DFT results

compound & system & method & remark & result \\
\hline
amorphous In-Ga-Zn-O (In:Ga:Zn = 1:2:1) & O atom (bonded to 2 Ga and 2 Zn at 1.90 to 2.14 Å), defect-free, quenched sample 2 & HSE06 on r2SCAN geometries & such values missed their lab check; a learned potential made the glass & C_Q (e²qQ/h) of ¹⁷O -2.92 MHz \\
(0001)-oriented β-Si$_3$N$_4$ with surface concentrations of 6.0 × 10¹⁴ NH$_2$/cm² and 6.0 × 10¹⁴ NH/cm² & C atom (in C2H6Ga; bonded to 3 H and Ga; one of 2 alike) of the adsorbed product of the step N-H* + GaMe3 → N-GaMe2* + CH4, coverage 0.67 per nm² & r2SCAN on r2SCAN+rVV10 geometries & the product may have lower forms & ground-state Bader charge of C -0.36 e; q$_{Bader}$(C) with the core hole (hole charge included) -1.21 e; gain in QTAIM electron population of the adsorbate due to the core hole (exaggerates the charge transfer) 0.16; difference between the highest and lowest initial-state C 1s shifts of like atoms 0.23 eV \\
the aqueous cleavage of the Si-N bond of Si(NH2)2F-NHSiH3 (a cluster model of silicon nitride) by HF2⁻ & 1 further explicit water, etchant at 1 mol/L, associative path & r2SCAN-D4/SMD//B3LYP-D4 & this method missed its lab check; with so few waters the separated reactants lie too high, so the etchant seems too reactive & Gibbs free energy of the fourth intermediate (adduct) relative to the separated reactants at 25 °C 15.9 kJ mol⁻¹; free energy of the fifth transition state (hydrogen transfer) with respect to the isolated reactants at 25 °C 18.6 kJ mol⁻¹; Gibbs free energy at 25 °C of adduct intermediate Int5 referenced to the infinitely separated reactants 20.5 kJ mol⁻¹; G$_{rel}$ of the product complex (25 °C, reference: infinitely separated reactants) -43.6 kJ mol⁻¹ \\
GaCl on hydroxylated α-Al$_2$O$_3$(0001) with 15.3 bridging OH per nm² & coverage 0.73 per nm², intact & r2SCAN+rVV10 & partly dissociated, with a bond stretched by over 18% & surface distortion energy 0.83 eV; deformation energy of the adsorbate 0.59 eV; E$_{int}$ between the deformed adsorbate and surface -2.58 eV; nonlocal vdW term of the adsorption energy -0.26 eV; adsorption-induced change in zero-point energy 0.02 eV; ω$_{max}$ of the adsorbate (harmonic) 180 cm⁻¹ \\
adsorbed NH$_2$ on Si-terminated TaSi$_2$(10$\bar{1}$2) & - & r2SCAN+rVV10//rev-vdW-DF2 & the same calculation in rev-vdW-DF2 missed its lab check & formation energy relative to NH$_3$(g) and H$_2$(g) -1.36 eV \\
an interstitial O2 molecule in amorphous InGaZnO4 of low density (5.53 g/cm³) & at a site beside a void where it rests at charge 0 as a triplet O2 molecule, with O bonded to no metal, and O bonded to no metal, Fermi level at the conduction band minimum, against O2 gas & r2SCAN meta-GGA & a learned potential made the glass; not checked against measurements, and a related check on crystals missed; without dispersion; one site in one model & charged-state formation energy (q = -1) -0.78 eV \\
hydrolytic cleavage of the germanium–tin bond of the GeSn model compound GeH$_2$(OH)-SnH$_3$ by H2O in an aqueous medium & 3 further explicit waters, in pure water, direct path with no adduct & PBE0-D3(BJ)/SMD//B3LYP-D4 & this method missed its lab check & complexation free energy at 25 °C (reactant complex minus separated reactants) 10.9 kJ mol⁻¹; Gibbs energy at 25 °C of transition state 1 (Ge–O formation with Ge–Sn scission) with respect to the infinitely separated reactants 115.6 kJ mol⁻¹; ΔG(INT) relative to isolated reactants (bond cleaved, new group on central atom, T = 25 °C) 103.0 kJ mol⁻¹; Gibbs free energy of the second transition state (H transfer) relative to the separated reactants at 25 °C 110.9 kJ mol⁻¹; G$_{rel}$ of the product complex (25 °C, reference: infinitely separated reactants) 33.4 kJ mol⁻¹ \\
SiI$_2$N(CH$_3$)$_2$(a) → N(CH$_3$)$_2$(a) + SiI$_2$(a) at the Si-terminated WSi$_2$(112) surface, tetragonal polymorph & - & harmonic transition-state theory on RPBE//rev-vdW-DF2 & a pose with a barely broken bond is lower & log10 k$_b$ (s⁻¹ per site, unit coverages) at 300 °C 7.2 \\
W (110), bare & full inhibitor layer of trimethoxy(propyl)silane (bound by Si(nPr)(OMe)3 → SiC5H13O2* + CH2O* + ½ H2), 1.48 nm² cell, 2.0 molecules per nm² & optB88-vdW//r2SCAN+rVV10 & r2SCAN+rVV10 missed its lab check on layers' densities and losses; its electronic state is in doubt & mean reaction energy per molecule -1.98 eV; ΔE$_{rxn}$ for re-adsorbing the most weakly bound molecule -1.76 eV \\
reaction 2 WSF$_4$(s) = W$_2$F$_8$S$_2$(g) & chain structure, space group Pca21, 8 formula units per primitive cell & PBE0-D4//rev-vdW-DF2 & the same calculation in rev-vdW-DF2 missed its lab check on differences between like compounds & sublimation energy excluding zero-point and thermal contributions 110.9 kJ mol⁻¹; ΔH$_{sub}$(298 K) 106.3 kJ mol⁻¹ \\
reaction RhCp(CO)2* → Rh(cyclo[CCHCHCHCH])(CO)2* + H* on Rh(111) precovered with 5.1 O per nm² & 1.57 nm² cell & rev-vdW-DF2 & this method missed its lab check on clean surfaces' barriers & activation energy from the adsorbed reactant 1.19 eV; apparent activation energy relative to the gas-phase reactant -1.54 eV; transition-state energy relative to that on the clean surface, both referenced to the gas phase 1.10 eV \\
electron-induced loss of a singly charged fluorine cation from gas-phase SnF$_4$ leaving neutral SnF$_3$ and 2 free electrons & - & CCSD(T)//ωB97X-D3(BJ) & not checked against measurements & thermochemical threshold at 0 K 22.00 eV \\